Simulation summary

| formula | space group | system | method | remark | volume [Å³/atom] |
|---|---|---|---|---|---|
| Ni5CuSb2 | R-3m | R-3m order with 100% unlike pairs | MACE-MPA-0 (machine-learned potential) | - | 13.1 |
| Sr2Sc2O5 | P4/mmm | -0.75% biaxial strain in the (100) plane | MACE-MPA-0+D3(BJ) (machine-learned potential) | - | 14.5 |
| cadmium manganese oxide CdMnO3 | I4/mcm, No. 140 | - | optPBE-vdW | not the ground state | 10.6 |
| barium palladium silicide BaPd2Si2 | P4/nmm, No. 129 | - | DFT-r2SCAN | - | 20.9 |